Simulation summary

With r2SCAN + SOC, we obtain for holes in In2(CN2)3 (R-3c) a Seebeck coefficient at 600 K (doping 1e+18 per cm³) of 782 μV/K, a Seebeck coefficient at 600 K (doping 1e+19 per cm³) of 584 μV/K, a Seebeck coefficient at 600 K (doping 1e+20 per cm³) of 385 μV/K and a Seebeck coefficient at 600 K (doping 1e+21 per cm³) of 188 μV/K. With HSE06 + SOC, we obtain for electrons in the conduction band of ordered Zr0.5Ti0.5O2 (P2/c) a Seebeck coefficient at 600 K (doping 1e+18 per cm³) of -771 μV/K, a Seebeck coefficient at 600 K (doping 1e+19 per cm³) of -572 μV/K, a Seebeck coefficient at 600 K (doping 1e+20 per cm³) of -376 μV/K and a Seebeck coefficient at 600 K (doping 1e+21 per cm³) of -189 μV/K. With r2SCAN + SOC, we obtain for electrons in the conduction band of Tl4O3 (P21/m) (remark: The undoped crystal's own electrons and holes change the coefficient by 10 μV/K or more up to 10¹⁸ per cm³ at 900 K, and the second set's often at heavier doping and lower temperature too. Those values hang on the gap, and on giving electrons and holes the same relaxation time. r2SCAN usually makes a gap too narrow. HSE06 gives these bands a gap of 1.19 eV) a Seebeck coefficient at 600 K (doping 1e+18 per cm³) of -487 μV/K, a Seebeck coefficient at 600 K (doping 1e+19 per cm³) of -293 μV/K, a Seebeck coefficient at 600 K (doping 1e+20 per cm³) of -129 μV/K and a Seebeck coefficient at 600 K (doping 1e+21 per cm³) of -45 μV/K. Calculations on electrons in the conduction band of AgAlGeTe4 (I-4) with HSE06 + SOC yield a Seebeck coefficient at 600 K (doping 1e+18 per cm³) of -471 μV/K, a Seebeck coefficient at 600 K (doping 1e+19 per cm³) of -276 μV/K, a Seebeck coefficient at 600 K (doping 1e+20 per cm³) of -112 μV/K and a Seebeck coefficient at 600 K (doping 1e+21 per cm³) of -60 μV/K. Calculations on electrons in the conduction band of Ga(NH3)F3 (Aem2) with HSE06 + SOC yield a Seebeck coefficient at 600 K (doping 1e+18 per cm³) of -502 μV/K, a Seebeck coefficient at 600 K (doping 1e+19 per cm³) of -306 μV/K and a Seebeck coefficient at 600 K (doping 1e+20 per cm³) of -130 μV/K. With HSE06 + SOC, we obtain for electrons in the conduction band of AgSb(SO4)2 (R-3) a Seebeck coefficient at 600 K (doping 1e+18 per cm³) of -554 μV/K, a Seebeck coefficient at 600 K (doping 1e+19 per cm³) of -357 μV/K, a Seebeck coefficient at 600 K (doping 1e+20 per cm³) of -175 μV/K and a Seebeck coefficient at 600 K (doping 1e+21 per cm³) of -58 μV/K. With HSE06 + SOC, we obtain for electrons in the conduction band of HfVO4F (C2/m) a Seebeck coefficient at 600 K (doping 1e+18 per cm³) of -650 μV/K, a Seebeck coefficient at 600 K (doping 1e+19 per cm³) of -452 μV/K, a Seebeck coefficient at 600 K (doping 1e+20 per cm³) of -259 μV/K and a Seebeck coefficient at 600 K (doping 1e+21 per cm³) of -92 μV/K. With r2SCAN + SOC, we obtain for p-type transport in ordered CuTe0.5Se1.5 (Cc) (remark: The undoped crystal's own electrons and holes change the coefficient by 10 μV/K or more up to 10¹⁹ per cm³ at 600 K and up to 10²⁰ at 900 K, and the second set's often at heavier doping and lower temperature too. Those values hang on the gap, and on giving electrons and holes the same relaxation time. r2SCAN usually makes a gap too narrow. HSE06 gives these bands a gap of 0.97 eV) a Seebeck coefficient at 600 K (doping 1e+18 per cm³) of 77 μV/K, a Seebeck coefficient at 600 K (doping 1e+19 per cm³) of 455 μV/K, a Seebeck coefficient at 600 K (doping 1e+20 per cm³) of 312 μV/K and a Seebeck coefficient at 600 K (doping 1e+21 per cm³) of 141 μV/K.